monoclinic NiRh₂Pt₆ intermetallic (#12); r²SCAN; mean Ni Bader volume 10.3 Å3; mean Rh Bader volume 13.8 Å3; mean Pt Bader volume 15.7 Å3
monoclinic BaSc₄Si₅O₁₇ (#11); r²SCAN; mean Ba Bader volume 23.7 Å3; mean Sc Bader volume 8.8 Å3; mean Si Bader volume 2.7 Å3; mean O Bader volume 14.9 Å3
SrInIrO6 (P-31c); r²SCAN; mean Sr Bader volume 17.8 Å3; mean In Bader volume 12.2 Å3; mean Ir Bader volume 10.2 Å3; mean O Bader volume 15.3 Å3
tetragonal calcium lead chloride (CaPb₂Cl₆) (#136); r²SCAN+rVV10; mean Ca Bader volume 13.3 Å3; mean Pb Bader volume 24.4 Å3; mean Cl Bader volume 35.7 Å3
triclinic thallium silver platinum bromide (TlAg₂PtBr₈) (#2); r²SCAN+rVV10; mean Tl Bader volume 27.3 Å3; mean Ag Bader volume 21.2 Å3; mean Pt Bader volume 16.3 Å3; mean Br Bader volume 31.7 Å3
orthorhombic Sr₄Ni intermetallic (#64); r²SCAN+rVV10; mean Sr Bader volume 40.6 Å3; mean Ni Bader volume 56.9 Å3
cubic Ba₆Bi₂NS (#225); r²SCAN+rVV10; mean Ba Bader volume 31.1 Å3; mean Bi Bader volume 68.0 Å3; mean N Bader volume 18.7 Å3; mean S Bader volume 31.1 Å3
triclinic C₁₄H₁₄N₂O₃ (#2); r²SCAN+rVV10; mean C Bader volume 8.9 Å3; mean H Bader volume 6.0 Å3; mean O Bader volume 16.1 Å3; mean N Bader volume 12.6 Å3
hexagonal scandium niobium sulfide (ScNb₃S₆) (#182); r²SCAN; mean Sc Bader volume 10.3 Å3; mean Nb Bader volume 13.4 Å3; mean S Bader volume 23.2 Å3
monoclinic C₁₀H₁₄ClN₅O₄ (#11); r²SCAN+rVV10; mean C Bader volume 8.1 Å3; mean H Bader volume 4.3 Å3; mean O Bader volume 17.2 Å3; mean N Bader volume 12.7 Å3; mean Cl Bader volume 35.1 Å3
monoclinic zinc nickel manganese oxide (Zn₃Ni₂Mn₄O₁₂) (#15); r²SCAN+U; mean Zn Bader volume 10.7 Å3; mean Ni Bader volume 8.6 Å3; mean Mn Bader volume 7.2 Å3; mean O Bader volume 11.6 Å3
tetragonal VPd₁₄Pt intermetallic (#123); r²SCAN; mean V Bader volume 10.0 Å3; mean Pd Bader volume 15.1 Å3; mean Pt Bader volume 16.6 Å3
cubic Ca₄MgAu intermetallic (#216); r²SCAN; mean Ca Bader volume 20.5 Å3; mean Mg Bader volume 56.2 Å3; mean Au Bader volume 57.6 Å3
orthorhombic palladium copper germanide (Pd₃CuGe₂) (#72); r²SCAN; mean Pd Bader volume 16.7 Å3; mean Cu Bader volume 11.6 Å3; mean Ge Bader volume 14.0 Å3
tetragonal La₂Cu₄ZnAl₃ intermetallic (#115); r²SCAN; mean La Bader volume 22.3 Å3; mean Cu Bader volume 21.6 Å3; mean Zn Bader volume 16.7 Å3; mean Al Bader volume 12.7 Å3
cubic MnAuSn intermetallic (#216); r²SCAN; mean Mn Bader volume 14.3 Å3; mean Au Bader volume 26.1 Å3; mean Sn Bader volume 23.4 Å3
Rb2ZnBiH (P21/m); r²SCAN+rVV10; mean Rb Bader volume 32.4 Å3; mean Zn Bader volume 23.2 Å3; mean Bi Bader volume 58.2 Å3; mean H Bader volume 16.3 Å3
hexagonal Ba(BF₄)(PF₆) (#189); r²SCAN; mean Ba Bader volume 24.1 Å3; mean B Bader volume 1.0 Å3; mean P Bader volume 2.1 Å3; mean F Bader volume 15.6 Å3
cubic Ru₂NbIn intermetallic (#225); r²SCAN; mean Ru Bader volume 18.0 Å3; mean Nb Bader volume 13.1 Å3; mean In Bader volume 14.7 Å3
tetragonal Mn₃CoNi₁₂ intermetallic (#123); r²SCAN; mean Mn Bader volume 10.0 Å3; mean Co Bader volume 10.4 Å3; mean Ni Bader volume 11.3 Å3
triclinic Hg₆As₂ICl₂ (#2); r²SCAN+rVV10; mean Hg Bader volume 27.3 Å3; mean As Bader volume 23.6 Å3; mean I Bader volume 43.8 Å3; mean Cl Bader volume 29.6 Å3
TiRu6Si5 (Cmmm); r²SCAN; mean Ti Bader volume 8.3 Å3; mean Ru Bader volume 15.5 Å3; mean Si Bader volume 10.1 Å3
tetragonal TaV₂Sn intermetallic (#123); r²SCAN; mean Ta Bader volume 18.7 Å3; mean V Bader volume 13.0 Å3; mean Sn Bader volume 22.5 Å3
orthorhombic Y₃RuIn intermetallic (#69); r²SCAN; mean Y Bader volume 18.7 Å3; mean Ru Bader volume 33.2 Å3; mean In Bader volume 38.5 Å3